Simulation summary

Task: estimate the r2SCAN+rVV10 result for SrBi2Te4 (space group R-3m) (at 300 K).
Answer: lattice thermal conductivity within one 100 nm grain (a) 1.7 W/(m K), lattice thermal conductivity within one 100 nm grain (b) 1.7 W/(m K) and lattice thermal conductivity within one 100 nm grain (c) 0.52 W/(m K)

Q: What does r2SCAN+U give for CaNi2O3(O2) (space group Pmmn) (at 600 K)?
A: The lattice thermal conductivity within one 100 nm grain (a) is 4.5 W/(m K), the lattice thermal conductivity within one 100 nm grain (b) is 3.9 W/(m K) and the lattice thermal conductivity within one 100 nm grain (c) is 1.6 W/(m K).

Task: estimate the r²SCAN result for Tb3WO6(BO3) (space group P63) (at 300 K).
Answer: lattice thermal conductivity within one 100 nm grain (a) 2.0 W/(m K), lattice thermal conductivity within one 100 nm grain (b) 2.0 W/(m K) and lattice thermal conductivity within one 100 nm grain (c) 2.6 W/(m K)

Task: estimate the r²SCAN result for HfPt4Sb4Ti2 (space group I-42m, #121) (calculated at 300 K).
Answer: lattice thermal conductivity within one 100 nm grain (a) 4.7 W/(m K), lattice thermal conductivity within one 100 nm grain (b) 4.7 W/(m K) and lattice thermal conductivity within one 100 nm grain (c) 4.2 W/(m K)

Task: estimate the r²SCAN result for strontium metaniobate (space group C2/m, #12) (calculated at 300 K).
Answer: lattice thermal conductivity within one 100 nm grain (a) 3.1 W/(m K), lattice thermal conductivity within one 100 nm grain (b) 6.5 W/(m K) and lattice thermal conductivity within one 100 nm grain (c) 2.7 W/(m K)

Q: What does r2SCAN+U give for RbMnF4 (space group P21/c) (at 300 K)?
A: The lattice thermal conductivity within one 100 nm grain (a) is 0.69 W/(m K), the lattice thermal conductivity within one 100 nm grain (b) is 1.1 W/(m K) and the lattice thermal conductivity within one 100 nm grain (c) is 1.2 W/(m K).

Task: estimate the r²SCAN result for B2BaO6Pt (space group R-3, #148) (calculated at 300 K).
Answer: lattice thermal conductivity within one 100 nm grain (a) 5.5 W/(m K), lattice thermal conductivity within one 100 nm grain (b) 5.5 W/(m K) and lattice thermal conductivity within one 100 nm grain (c) 2.7 W/(m K)

Task: estimate the r2SCAN+U result for Fe3O14Si2Sr3Ta (space group P321, #150) (calculated at 300 K).
Answer: lattice thermal conductivity within one 100 nm grain (a) 1.1 W/(m K), lattice thermal conductivity within one 100 nm grain (b) 1.1 W/(m K) and lattice thermal conductivity within one 100 nm grain (c) 1.6 W/(m K)

Task: estimate the r2SCAN+rVV10 result for As4CdIn4S (space group R3m, #160) (calculated at 600 K).
Answer: lattice thermal conductivity within one 100 nm grain (a) 3.3 W/(m K), lattice thermal conductivity within one 100 nm grain (b) 3.3 W/(m K) and lattice thermal conductivity within one 100 nm grain (c) 2.3 W/(m K)

Task: estimate the r2SCAN+rVV10 result for AsIn3P2 (space group Cc, #9) (calculated at 600 K).
Answer: lattice thermal conductivity within one 100 nm grain (a) 4.5 W/(m K), lattice thermal conductivity within one 100 nm grain (b) 4.1 W/(m K) and lattice thermal conductivity within one 100 nm grain (c) 4.5 W/(m K)

Q: What does r2SCAN+rVV10 give for Ga2SrTe4 (space group Cccm, #66) (calculated at 300 K)?
A: The lattice thermal conductivity within one 100 nm grain (a) is 1.9 W/(m K), the lattice thermal conductivity within one 100 nm grain (b) is 1.1 W/(m K) and the lattice thermal conductivity within one 100 nm grain (c) is 1.0 W/(m K).

Task: estimate the r²SCAN result for Ba2BiCmO6 (space group P21/c, #14) (calculated at 300 K).
Answer: lattice thermal conductivity within one 100 nm grain (a) 1.6 W/(m K), lattice thermal conductivity within one 100 nm grain (b) 1.6 W/(m K) and lattice thermal conductivity within one 100 nm grain (c) 1.3 W/(m K)